Calculated properties

At the DFT (PBE) level, BaEu$_3$O$_4$ [Pm$\bar{3}$m] shows a volume per atom of 17.7 Å3/atom.
At the DFT (PBE) level, Eu2Cl3F [Pn-3m] shows a total magnetic moment per atom of 2.33 μ_B/atom.
According to PET-MAD-S 1.6 (machine-learned potential), a neutral Lu vacancy in B2 MgLu [Pm-3m] (32-atom cell, Mg-rich) has a formation enthalpy of 1.43 eV.
At the DFT-LDA level, Ru2CoPtSi8 [P2/m] shows a density of states within about 0.4 eV of the Fermi energy of 0.408 states/eV per atom.
According to MS2, a two-dimensional crystal of MoSe$_4$Ta [Cm] (2-layer-thick film) has a D(E$_F$) of 0.553 states/eV per atom.
According to DFT (PBE), a neutral Ga vacancy ($\mathrm{V_{Ga}}$) in ordered In$_{0.5}$Ga$_{0.25}$Al$_{0.25}$N [I$\bar{4}$2m] (32-atom cell, μ$_i$ = μ$_i$(pure element)) has a formation enthalpy of 6.45 eV.
According to SevenNet-l3i5 (machine-learned potential), a neutral V-on-Al antisite in VFe2Al [Fm-3m] (32-atom cell, from the pure elements) has a formation enthalpy of 1.09 eV.
According to DFT (PBEsol), AgAsFe [P4/nmm] has a unit-cell parameter a of 3.838 Å and a c lattice constant of 6.006 Å.